DFT results

Zn2SnO4 (100) [spinel (110)] with a FeAl6 (100) overlayer by r²SCAN+rVV10 (remark: this method failed a lab check: work of separation) => W_sep 2.84 J/m²
Ba2ZnN2 (001) with a MoN (10-10) overlayer by r²SCAN+rVV10 (remark: this method failed a lab check: work of separation) => W_sep 1.60 J/m²
ZrGeTe4 (010) with an Ir (110) overlayer by r²SCAN+rVV10 (remark: this method failed a lab check: work of separation) => W_sep 2.19 J/m²
CuGaS2 (101) with a KH (110) overlayer by r²SCAN+rVV10 => W_sep 1.09 J/m², shortest nearest-neighbor distance across the interface 1.56 angstrom, potential step due to the interface dipole -2.07 eV
ScAuSn (110) with a trigonal Si3N4 (10-10) overlayer by r²SCAN+rVV10 => W_sep 1.96 J/m², shortest nearest-neighbor distance across the interface 2.00 angstrom, potential step due to the interface dipole -0.0302 eV
Ni (111) with a Li (110) overlayer, coincidence cell 4 by r²SCAN+rVV10 => W_sep 2.41 J/m², shortest nearest-neighbor distance across the interface 2.31 angstrom, work function difference (Li minus Ni) -1.59 eV
Pm-3m TmMg(100) on Fm-3m Pt(100) by r²SCAN+rVV10 => W_sep 5.36 J/m², shortest nearest-neighbor distance across the interface 2.47 angstrom, work function difference (TmMg minus Pt) -2.69 eV
PtO2 (010) with a cubic ZnS (110) overlayer, coincidence cell 2 by r²SCAN+rVV10 => W_sep 1.54 J/m², shortest nearest-neighbor distance across the interface 1.64 angstrom, potential step due to the interface dipole -2.16 eV
P63/mmc Ti2AlN(0001) on Fm-3m Cu(111) by r²SCAN+rVV10 => W_sep 4.40 J/m², shortest nearest-neighbor distance across the interface 2.46 angstrom, work function difference (Ti2AlN minus Cu) -0.0299 eV
K2PtS2 (013) with a ZrN (100) overlayer, coincidence cell 2 by r²SCAN+rVV10 (remark: this method failed a lab check: work of separation) => W_sep 0.901 J/m²
CdTe (100) with a SrTe (100) overlayer by r²SCAN+rVV10 => W_sep 0.607 J/m², shortest nearest-neighbor distance across the interface 3.19 angstrom, potential step due to the interface dipole -1.17 eV
Ru5Si3 (010) with an In (001) overlayer by r²SCAN+rVV10 => W_sep 2.34 J/m², shortest nearest-neighbor distance across the interface 2.58 angstrom, work function difference (In minus Ru5Si3) -0.682 eV
NbBO4 (100) with a Zr2N2S (0001) overlayer by r²SCAN+rVV10 => W_sep 0.947 J/m², shortest nearest-neighbor distance across the interface 2.03 angstrom, potential step due to the interface dipole -0.739 eV
P-3m1 BaMg2Bi2(10-11) on I4/mmm Ca4Sb2O(001) by r²SCAN+rVV10 => W_sep 0.833 J/m², shortest nearest-neighbor distance across the interface 2.87 angstrom, potential step due to the interface dipole 0.0282 eV
BaS (100) with a LuVO4 (110) overlayer by r²SCAN+rVV10 => W_sep 0.538 J/m², shortest nearest-neighbor distance across the interface 2.62 angstrom, potential step due to the interface dipole 1.16 eV
Ge (100) with a MgF2 (110) overlayer, coincidence cell 2 by r²SCAN+rVV10 => W_sep 0.585 J/m², shortest nearest-neighbor distance across the interface 2.07 angstrom, potential step due to the interface dipole 0.115 eV